| Compound | Case | Functional | Remark | Bond dissociation energy at 0 K [eV] |
|---|---|---|---|---|
| cleavage of the Cu(O$_{2}$CH)–O$_{2}$CH bond in gas-phase Cu(O$_{2}$CH)$_{2}$ | - | PBE0-D3(BJ)//ωB97X-D3(BJ) | not checked against measurements | 3.55 |
| cleavage of the SnCl$_{3}$–OAc bond in gas-phase SnCl$_{3}$(OAc) | - | r2SCAN-D4//ωB97X-D3(BJ) | not checked against measurements | 3.25 |
| the gas-phase dissociation MoF3 → MoF2 + F | - | r2SCAN-D4//ωB97X-D3(BJ) | not checked against measurements | 5.47 |
| gas-phase dissociation Si(SiMe3)Cl2 → Si(SiMe3)Cl + Cl | - | PBE0-D3(BJ)//ωB97X-D3(BJ) | not checked against measurements | 3.92 |
| gas-phase dissociation n-C5H12 → nBu + CH3 | parent molecule: pentane | CCSD(T)//ωB97X-D3(BJ) | not checked against measurements | 3.76 |
| vapor-phase elimination of atomic Cl from PCl$_{2}$Br to give PClBr | - | r2SCAN-D4//ωB97X-D3(BJ) | not checked against measurements | 3.20 |
| gas-phase dissociation AsHMe2 → AsMe2 + H | - | B2GP-PLYP-D3(BJ)//ωB97X-D3(BJ) | not checked against measurements | 2.97 |
| the gas-phase dissociation SiCpMe → SiMe + Cp | - | r2SCAN-D4//ωB97X-D3(BJ) | not checked against measurements | 2.92 |
| the gas-phase dissociation Sn(NEtMe)4 → Sn(NEtMe)3 + NEtMe | - | PBE0-D3(BJ)//ωB97X-D3(BJ) | not checked against measurements | 2.20 |
| cleavage of the Re(OH)$_{3}$–OH bond in gas-phase Re(OH)$_{4}$ | - | r2SCAN-D4//ωB97X-D3(BJ) | not checked against measurements | 3.44 |
| the gas-phase dissociation Zr(SiH3)(OMe)3 → Zr(SiH3)(OMe)2 + OCH3 | - | r2SCAN-D4//ωB97X-D3(BJ) | not checked against measurements | 4.93 |
| gas-phase dissociation TaCl5(thf) → TaCl5 + THF | thf: tetrahydrofuran | PBE0-D3(BJ)//ωB97X-D3(BJ) | not checked against measurements | 1.06 |
| gas-phase dissociation CoCp(PH3) → Co(PH3) + Cp | - | r2SCAN-D4//ωB97X-D3(BJ) | not checked against measurements; a ground state's spin is unsure | 3.94 |
| gas-phase dissociation Hdmap → dmap + H | parent molecule: 1-dimethylamino-2-propanol, dmap: 1-dimethylamino-2-propoxyl radical | B2GP-PLYP-D3(BJ)//ωB97X-D3(BJ) | not checked against measurements | 4.46 |
| the gas-phase dissociation Al(iBu)Cl2 → Al(iBu)Cl + Cl | - | PBE0-D3(BJ)//ωB97X-D3(BJ) | not checked against measurements | 4.95 |
| gas-phase dissociation SnMe(SiH3) → SnMe + SiH3 | - | B2GP-PLYP-D3(BJ)//ωB97X-D3(BJ) | not checked against measurements | 2.20 |
| Ge–SH bond cleavage in gas-phase Ge(SH) | - | r2SCAN-D4//ωB97X-D3(BJ) | not checked against measurements; an atom's spin-orbit lowering may be too small | 3.43 |
| gas-phase dissociation HNiPr2 → NHiPr + iPr | parent molecule: diisopropylamine | B2GP-PLYP-D3(BJ)//ωB97X-D3(BJ) | not checked against measurements | 3.33 |
| gas-phase dissociation iPrOH → OiPr + H | parent molecule: isopropanol | B2GP-PLYP-D3(BJ)//ωB97X-D3(BJ) | not checked against measurements | 4.40 |
| gas-phase dissociation Ni(CO)3(NCMe) → Ni(CO)2(NCMe) + CO | NCMe: acetonitrile | PBE0-D3(BJ)//ωB97X-D3(BJ) | not checked against measurements | 1.05 |
| gas-phase dissociation InMe2(SiMe3) → InMe2 + SiMe3 | - | PBE0-D3(BJ)//ωB97X-D3(BJ) | not checked against measurements | 2.55 |
| bond breaking in a free BeS molecule to give neutral Be and S atoms | - | CCSD(T)//ωB97X-D3(BJ) | not checked against measurements | 3.17 |
| the gas-phase dissociation ZnCl2(AsH3) → ZnCl(AsH3) + Cl | - | PBE0-D3(BJ)//ωB97X-D3(BJ) | not checked against measurements | 4.44 |
| gas-phase dissociation BH(OMe)2 → BH(OMe) + OCH3 | - | r2SCAN-D4//ωB97X-D3(BJ) | not checked against measurements | 5.47 |
| vapor-phase elimination of atomic F from SiF$_{2}$(SH) to give SiF(SH) | - | r2SCAN-D4//ωB97X-D3(BJ) | not checked against measurements | 4.87 |
| the gas-phase dissociation P(OH) → P + OH | - | B2GP-PLYP-D3(BJ)//ωB97X-D3(BJ) | not checked against measurements | 3.70 |
| the gas-phase dissociation AlMe(OH) → Al(OH) + CH3 | - | PBE0-D3(BJ)//ωB97X-D3(BJ) | not checked against measurements | 1.51 |
| vapor-phase elimination of atomic O from MoOF to give MoF | - | r2SCAN-D4//ωB97X-D3(BJ) | not checked against measurements | 6.52 |
| the gas-phase dissociation ZnEt2(OH2) → ZnEt(OH2) + C2H5 | - | PBE0-D3(BJ)//ωB97X-D3(BJ) | not checked against measurements | 2.75 |
| the gas-phase dissociation SH(NEt2) → SH + NEt2 | - | B2GP-PLYP-D3(BJ)//ωB97X-D3(BJ) | not checked against measurements | 2.43 |
| Mo(CO)5(OH2)(g) dissociating to Mo(CO)5(g) and H2O(g) | - | r2SCAN-D4//ωB97X-D3(BJ) | not checked against measurements | 0.82 |
| vapor-phase elimination of atomic Br from PdBr$_{2}$ to give PdBr | - | PBE0-D3(BJ)//ωB97X-D3(BJ) | not checked against measurements | 1.85 |